Ag2Mn3(P2O7)2 (P-1) by r2SCAN+U → bulk over shear modulus 2.94, longitudinal sound speed 5.75 km/s, transverse sound speed 2.78 km/s, mean sound speed 3.13 km/s, Debye temperature 408 K, minimum lattice thermal conductivity 1.2 W/(m K)